compound  theory  remark  harmonic free energy of adsorption at 10 Pa (200 °C) [eV]  harmonic free energy of adsorption at 10 Pa (300 °C) [eV]  harmonic free energy of adsorption at 10 Pa (400 °C) [eV]
Al(CH3)ClF on Al-terminated gamma-TiAl(110)  optB88-vdW//rev-vdW-DF2  the same calculation in rev-vdW-DF2 missed its lab check on binding energies  -0.48  -0.21  0.06
CpH adsorbed on Ni/Si-terminated NiSi(010) (axes b < a < c)  rev-vdW-DF2  this method missed its lab check on binding energies  -0.87  -0.57  -0.28
CH2CHOH_ads on tungsten (110)  RPBE//rev-vdW-DF2  the same calculation in rev-vdW-DF2 missed its lab check on binding energies  0.35  0.63  0.91
Si-terminated HfSi(210) (lattice constants b < c < a) with adsorbed C2H6  optB88-vdW//rev-vdW-DF2  the same calculation in rev-vdW-DF2 missed its lab check on binding energies  0.60  0.81  1.02
adsorbed cyclo-C(CH3)CH2CH2CH2CH on the (211) surface of iridium  RPBE//rev-vdW-DF2  the same calculation in rev-vdW-DF2 missed its lab check on binding energies  0.48  0.76  1.04
Al(CH3)3_ads on ruthenium (10-11)  optB88-vdW//rev-vdW-DF2  the same calculation in rev-vdW-DF2 missed its lab check on binding energies; some starts fell apart, so it may be short-lived  -0.86  -0.58  -0.30
adsorbed SiF3N(CH3)2 on the Si-terminated (011) surface of MnP-type RhSi (axis convention b < a < c)  r²SCAN+rVV10//rev-vdW-DF2  the same calculation in rev-vdW-DF2 missed its lab check on binding energies  0.32  0.60  0.88
CH3NCH2 adsorbed on the (110) facet of tetragonal-phase MoSi2 terminated by molybdenum and silicon  optB88-vdW//rev-vdW-DF2  the same calculation in rev-vdW-DF2 missed its lab check on binding energies  -0.70  -0.41  -0.13